Within GGA-PBEsol, Rb [Im-3m] is found to have an average DOS within approximately ±0.2 eV of the Fermi level of 0.892 states/eV per atom, a Fermi-surface average of v_F of 7.307 10⁵ m/s, a polarization-averaged intraband plasma energy of 3.805 eV and a direction-averaged ρλ of 24.81 10⁻¹⁶ Ω m². When Rb (Im-3m) is measured, the plasma energy is 3.65 eV (from optical plasma edge, core polarisation neglected).
TiNb2N3 [P-6m2] was studied in LDA, where its average DOS within approximately ±0.2 eV of the Fermi level equals 0.380 states/eV per atom.
CsCl-type MgLa (+2% [001] uniaxial strain, lateral dimensions fixed) was studied in GGA-PBE, where its average DOS within approximately ±0.2 eV of the Fermi level equals 1.014 states/eV per atom, its Fermi-surface average of v_F equals 3.547 10⁵ m/s, its strain energy per atom equals 2.356 meV atom⁻¹ and its uniaxial stress (tension positive) equals 1.039 GPa.
Within GGA-PBE, ZrOs [Pm-3m] is found to have an average DOS within approximately ±0.2 eV of the Fermi level of 0.199 states/eV per atom.
ZrVC2 [R3m] (with the lattice vectors of ZrSiC2) was studied in SCAN, where its average DOS within approximately ±0.2 eV of the Fermi level equals 0.524 states/eV per atom and its Fermi-surface average of v_F equals 3.058 10⁵ m/s.
Within PBE+D3(BJ)+SOC, NiAs-type SnCu [P63/mmc] is found to have an average DOS within approximately ±0.2 eV of the Fermi level of 0.313 states/eV per atom and a Fermi-surface average of v_F of 11.12 10⁵ m/s.
Within LDA, ReAl2 [P63/mmc] is found to have an average DOS within approximately ±0.2 eV of the Fermi level of 0.329 states/eV per atom.
gray tin (Sn) (ε_biax = +2.25% in the (110) plane) was studied in r²SCAN, where its average DOS within approximately ±0.2 eV of the Fermi level equals 0.051 states/eV per atom, its strain energy per atom equals 9.348 meV atom⁻¹ and its mean in-plane stress (negative in compression) equals 1.826 GPa.
WSiC2 [P-4m2] was studied in SCAN, where its average DOS within approximately ±0.2 eV of the Fermi level equals 0.653 states/eV per atom and its Fermi-surface average of v_F equals 4.190 10⁵ m/s.
hcp Zn [P63/mmc] was studied in r²SCAN, where its average DOS within approximately ±0.2 eV of the Fermi level equals 0.183 states/eV per atom, its Fermi-surface average of v_F equals 15.25 10⁵ m/s, its polarization-averaged intraband plasma energy equals 9.151 eV, its ω_p (basal plane) equals 8.581 eV, its c-axis Drude plasma frequency equals 10.20 eV and its direction-averaged ρλ equals 9.545 10⁻¹⁶ Ω m². Experiment gives it a plasma energy of 10 eV and a plasma energy of 10.01 eV.
Within GGA-PBEsol, rocksalt ZrB [Fm-3m] is found to have an average DOS within approximately ±0.2 eV of the Fermi level of 0.578 states/eV per atom, a Fermi-surface average of v_F of 6.467 10⁵ m/s, an isotropic shear modulus μ (Hill approximation) of 86.73 GPa, a Young's modulus (Voigt–Reuss–Hill average) of 222.3 GPa, a stiffness matrix element C11 of 386.6 GPa and a stiffness matrix element C12 of 61.55 GPa.
PtAg2 [P-3m1] (with the lattice vectors of PtCu2) was studied in r²SCAN, where its average DOS within approximately ±0.2 eV of the Fermi level equals 0.275 states/eV per atom, its Fermi-surface average of v_F equals 11.03 10⁵ m/s, its polarization-averaged intraband plasma energy equals 8.326 eV, its ω_p (basal plane) equals 8.698 eV, its c-axis Drude plasma frequency equals 7.528 eV and its direction-averaged ρλ equals 8.080 10⁻¹⁶ Ω m².